Computed values

Calculations on Rb2CdFCl3 (space group Immm) with r2SCAN+D3(BJ)-ATM yield a cell volume per atom of 27.2 Å³ per atom.